First-principles data

| Compound | Symmetry | System | Functional | Remark | Result |
|---|---|---|---|---|---|
| RhSi | Pnma | Pd on Si's site | r²SCAN | - | partial charge on palladium from Bader analysis -0.43 e; magnetic moment on the Pd atom 0 μB; V_rel 5.1 Å³; shortest Pd-Si interatomic distance 2.43 Å; shortest Pd-Rh interatomic distance 2.61 Å |
| F diffusion along the Σ3 (112)[1-10] symmetric tilt grain boundary in fcc Rh | - | - | RPBE | the same calculation in r2SCAN missed its lab check | ΔE_sub of F relative to the most stable F state there 0.00 eV; relative energy of the substitutional F–vacancy pair on Rh sites, referenced to the most stable F state there 0.73 eV; relative energy of interstitial F, referenced to the most stable F state there 0.48 eV |
| amorphous InZnO_x (In/Zn = 1/5) | - | O atom (neighbours Zn at 1.97 Å (which has 4 O), Zn at 2.01 Å (4 O), Zn at 2.02 Å (3 O), Zn at 2.06 Å (5 O); 2.65 Å from the defect) at an O vacancy holding one H (charge -1; as H on metal; the missing O was bonded to 1 In and 3 Zn; nearest metals Zn at 1.8 Å, Zn at 2.0 Å, Zn at 2.2 Å, In at 2.7 Å and Zn at 3.0 Å) | HSE06 ΔSCF on r²SCAN geometries | not checked against measurements; a learned potential made the glass; it may ionize in a larger cell; metals trap two of the electrons, and in HSE06 such forms are almost never as stable as charge +1; includes a lasting rearrangement of the glass; without the cell's charged background, about 0.2 eV higher per unit of positive charge | O 1s core-level binding energy shift relative to the O average in the defect-free film 0.07 eV |
| zinc-blende GaAs | F-43m | B on Ga's site next to Sn on Ga's site, charge +1, atom: B with 4 As at 2.16 to 2.17 Å, part of the defect | r²SCAN ΔSCF | such values missed their lab check, which had only other elements; one k-point can split like atoms by about 0.3 eV | ΔE_B(B 1s) relative to B_Ga (q = 0) 0.26 eV; initial-state component of the B 1s XPS chemical shift, referenced to boron substituting for gallium in the 0 charge state 0.26 eV; B 1s XPS shift due to final-state effects (referenced to boron substituting for gallium in the 0 charge state) 0.00 eV |
| (Y, Sb) co-doped rutile TiO₂ with 1 Y and 1 Sb on Ti sites in 16 formula units | - | most stable configuration found, cell and ions fully relaxed, Cm symmetry, ideal rutile axes (a ≤ b) | GGA-PBEsol | not checked against measurements; the rutile cell can't hold a distortion that may lower it; functionals disagree on how polar it is; the cell is polar, so this may be a frozen ferroelectric's response; undoped rutile TiO2 comes out much too soft; includes local shifts around the defects | polarization estimated from nominal ionic charges 11.8 μC cm⁻² |
| the gas-phase abstraction Al(C2H5)3 + NH2 → Al(C2H4)(C2H5)2 + NH3 | - | - | transition-state theory with Eckart tunneling on r²SCAN-D4//ωB97X-D3(BJ) | in ωB97M-V at 300 °C it's limited by collisions, so only an upper bound; overstated, as the saddle lies below the reactants | base-10 logarithm of the limiting high-pressure rate constant k_∞ in cm³ molecule⁻¹ s⁻¹ at 100 °C -9.2; base-10 logarithm of the limiting high-pressure rate constant k_∞ in cm³ molecule⁻¹ s⁻¹ at 200 °C -9.2; base-10 logarithm of the limiting high-pressure rate constant k_∞ in cm³ molecule⁻¹ s⁻¹ at 300 °C -9.1; base-10 logarithm of the limiting high-pressure rate constant k_∞ in cm³ molecule⁻¹ s⁻¹ at 400 °C -9.1 |
| N on O's site near the interface of amorphous HfO2 on amorphous InGaZn4O7 | - | 6.5 Å into the amorphous InGaZn4O7 from interface 2, at a site bonded to 1 Ga + 1 In + 2 Zn | HSE06 | one site in one model; a metastable level; the glass itself may hold the carrier; includes a wider rearrangement of the stack; not converged with the cell's size; this method missed its lab check; includes rebonding | unrelaxed trap level (+1 → +2, initial-state geometry) above the valence band top of amorphous InGaZn₄O₇ 0.53 eV; energy gained by relaxing the defect in charge state +2 from the geometry of charge state +1 1.55 eV; mass-weighted displacement ΔQ between charge states +2 and +1 6.2 amu^½ Å |
| dissociation of adsorbed SiH₂Cl₂ into adsorbed SiHCl₂ and H on the O-covered, Si-terminated Mo₃Si(110) surface (17.0 O nm⁻²) | - | slab cell with a surface area of 1.35 nm² | harmonic transition-state theory on r²SCAN+rVV10//rev-vdW-DF2 | the same calculation in rev-vdW-DF2 missed its lab check on clean surfaces' barriers; the layer has a lower arrangement that the search missed; the barrier may be too high, as the path starts above the reactants' lowest state; the surface itself rearranges; counts from the reactant's rearranged layer; the top may be too high, as its layer is in a higher form than the reactant's; the search may have missed a lower arrangement of the layer; may include a further rebuilding of the surface | log10 γ (reaction probability per gas-phase collision with the surface, no blocking by the layer, 300 °C) -57.1 |
| N on C's site with added H near the interface of nitrided SiO2 on the polar faces of 4H-SiC | - | 1.4 Å inside 4H-SiC at interface 1 with nitrided SiO₂ (Si face, (0001)) | r²SCAN | one site in one model; its depth differs with its charge; the same calculation in HSE06 missed its lab check | (+2/0) charge transition level above the VBM of 4H-SiC 1.71 eV |
| clean Ir(111) | - | O atom (bonded to 3 Ir of the surface) of the adsorbed product of the step OMe* → O* + CH3* (earlier: OMe is adsorbed alone), surface concentration Γ = 0.98 nm⁻² | r²SCAN on r²SCAN+rVV10 geometries | the product may have lower forms | ground-state Bader charge of O -0.78 e; final-state partial charge on O from Bader analysis, including the charge of the core hole -0.62 e; gain in QTAIM electron population of the adsorbate due to the core hole (exaggerates the charge transfer) 0.86 |
| dissociation of adsorbed CH₃CH₂OH into adsorbed CH₃CH₂O and H on PF₃-precovered Mo(110) (3.6 PF₃ per nm²) | - | slab cell with a surface area of 1.12 nm² | harmonic transition-state theory on RPBE//rev-vdW-DF2 | - | lg(k_fwd/s⁻¹) at 200 °C 9.5; lg(k_fwd/s⁻¹) at 300 °C 10.1; lg(k_fwd/s⁻¹) at 400 °C 10.6; common logarithm of the rate constant of the back reaction in s⁻¹ per site, at 300 °C and unit coverages 0.6 |
| clean Si(111)-(2×2) with adatoms | - | reaction Si3H8(g) → Si3H7* + H* (dissociative adsorption; Si3H7 goes to the Si rest atom and H to the Si adatom) at an adatom and the nearest rest atom (bare Si and bare Si), in-plane supercell area 1.54 nm² | HSE06-D3(BJ)//r²SCAN+rVV10 | r2SCAN+rVV10 missed its lab check on barriers; a lower path may exist | activation energy from the adsorbed state 0.64 eV; energy of the transition state above the separated reactants -0.11 eV; activation energy for the back reaction 2.51 eV; E_a,overall (largest energy increase from any state to a later one) 0.64 eV |
| amorphous InZnO_x (In/Zn = 2/1) | - | O atom (neighbours Zn at 2.04 Å (which has 4 O), In at 2.07 Å (5 O), In at 2.11 Å (5 O), Zn at 2.15 Å (4 O); 3.03 Å from the defect) at interstitial H (charge -1; as H on metal; nearest metals Zn at 1.6 Å, Zn at 2.4 Å, In at 2.7 Å, In at 3.3 Å and In at 3.4 Å) | r²SCAN | such values missed their lab check; a learned potential made the glass; usually not the lowest form at this charge | C_Q (e²qQ/h) of ¹⁷O 3.02 MHz; EFG tensor asymmetry 0.73 |
| LiF surface with (100) orientation | - | ligand transfer F* + TiBr4 → Br* + TiFBr3, which hands Br to a top Li atom (originally bonded to 5 F), 1.18 nm² slab cell | r²SCAN+rVV10 | the saddle covers only part of the step | bromine-lithium distance in the transition-state geometry, for the bond that forms 2.81 Å; titanium-fluorine distance in the transition-state geometry, for the bond that forms 2.76 Å; titanium-bromine distance in the transition-state geometry, for the bond that breaks 2.34 Å; fluorine-lithium distance in the transition-state geometry, for the bond that breaks 2.04 Å; lower bound on the imaginary frequency of the transition state 95 1/cm |
| F occupying the oxygen site in a-InGaZnO₄ cooled from the melt at 3 K/ps | - | O site with Zn–O = 1.99 Å and In–O = 2.03, 2.05 Å before defect formation | HISS | a learned potential made the glass; not checked against measurements; one site in one model | Fermi level, counted upwards from the conduction band minimum, at which the ion takes two electrons and parts into a neutral O vacancy and a distant ion (charge +1) 0.01 eV |
| low-cristobalite SiO₂(101) (single-silanol coverage: 4.9 nm⁻²) | - | band of the symmetric C-H stretch of CH3 bonded to Si (3 modes per cell) at the reacting site before the step O-SiMe3* + AlCl3 → O-AlCl2* + SiMe3Cl (earlier: SiMe3(NMe2) binds at O-H and loses NMe2 as HNMe2), 1.6 nm² per periodic cell | GGA-PBEsol | not checked against measurements; rough, from few k-points | I_IR per cell (in-plane, x + y) 7.0 km/mol |
| Ni₂Al₃ intermetallic | P3̄m1, no. 164 | Cd diffusion by exchange with a vacancy, at an Al lattice site with a paired Al vacancy, rich limits bounded by the pure elements or by spontaneously forming vacancies, no competing compounds included | PBEsol on r²SCAN geometries | the same calculation in r2SCAN missed its lab check; an upper bound; diffusion in real samples may be far faster | activation energy for diffusion including vacancy formation in the nickel-rich limit 2.69 eV; activation energy for diffusion including vacancy formation in the aluminum-rich limit 3.73 eV |
| Ge(110) surface with each topmost Ge atom bonded to one H atom | - | etch step (*Ge)(*GeH)2GeCl + Cl2(g) → (*Ge)(*GeH)GeCl2 + *GeHCl (Cl2 breaking the Ge-Ge chain bond), A_cell = 1.36 nm² | rev-vdW-DF2//r²SCAN+rVV10 | not checked against measurements | energy change on forming the product from the separated reactants at the most favourable site identified -1.05 eV |
| rutile O₂Ti | - | Ag(Ti) defect, charge -2, spin 1/2, about C2h symmetry, nucleus: Ti with 6 O at 1.85 to 2.00 Å, 3.58 Å from the atom with the most spin, mean of 4 alike | DD-PBE0 on HSE06 geometries | - | net spin within the atom's Voronoi cell 0.008 electrons |
| aqueous-phase scission of the gallium–oxygen bond in GaF₂(H₂O)-OGa(OH)₂(H₂O) (a molecular model for Ga₂O₃) by the F⁻ ion | - | 3 additional explicit H₂O, etchant at 1 mol L⁻¹, path starting with binding of the new group at the metal center | LC-ωPBE-D3(BJ)/SMD//B3LYP-D4 | this method missed its lab check; the metal has fewer neighbors than in many solids, so may react far more easily than its film; the metal may hold too few waters; ωB97M-V's barriers on metals are below measured ones; forms with a further bridge, which can be much lower, were left out | Δ‡G at 25 °C (greatest increase from the reactants or any preceding local minimum) 35.4 kJ/mol; log10 of the Eyring rate constant per bond (s⁻¹) at 25 °C and 1 M etchant 6.6 |
| solution equilibrium [Si(C₂O₄)₂(OH)₂]^2- + C₂H₂O₄ <=> [Si(C₂O₄)₃]^2- + 2 H₂O with water as the solvent | - | ligand, in any protonation state: oxalate | ωB97M-V/SMD//B3LYP-D4 with 12 explicit outer waters plus a DLPNO-CCSD(T) correction found without them | not checked against measurements, and ωB97M-V/SMD's mean absolute error on binding constants is 2.5 log units | log K at 25 °C 3.4 |
| amorphous indium gallium zinc oxide with an atomic ratio of In:Ga:Zn = 1:3:2 | - | O atom (bonded to 1 In and 2 Zn; 3.24 Å from the defect) at interstitial H (charge +1; as a hydroxyl; nearest metals Zn at 2.4 Å, In at 2.5 Å, Zn at 2.6 Å, Ga at 2.8 Å and Zn at 3.5 Å) | r²SCAN | not checked against measurements; a learned potential made the glass; without the cell's charged background, about 0.2 eV higher per unit of positive charge; with the core hole its sign may differ | O 1s BE shift (initial state only) vs. mean O BE of the defect-free film -0.07 eV; initial-state chemical shift of the O 1s XPS binding energy from the same atom's defect-free value 0.17 eV |
| tantalum nitride (TaN) | P6̄2m, no. 189 | Ge diffusion by exchange with a vacancy, replacing tantalum, with a tantalum-site vacancy as its partner | optB86b-vdW on r²SCAN geometries | not checked against measurements; a structure wasn't relaxed in its final electronic state; activation energies built on it missed their lab check | energy barrier for migration parallel to [001] 4.08 eV; upper bound on the migration barrier within the (001) plane 5.13 eV; upper bound on the barrier to 3D long-range migration, E_m 5.49 eV; highest transition-state energy among the impurity hops, referenced to the ground-state impurity–vacancy complex 0.92 eV |
| a-SiO₂-coated a-InGaZnO₄ | - | In atom (bonded to 5 O at 2.08 to 2.20 Å; 3.4 Å from the defect's centre; 6.4 Å into the amorphous InGaZnO4 from the other interface) at an O vacancy with added 2 H (charge +4; 6.0 Å into the amorphous InGaZnO4 from the interface) in a stack | HSE06 ΔSCF | atoms' shifts narrowly missed their lab check; one small model of the interface; includes a wider rearrangement of the stack; an unsure alignment; the passivant doesn't stay bonded at the defect | ΔE_B(In 3d) referenced to the average line position inside the a-InGaZnO₄ layer without the defect 1.00 eV |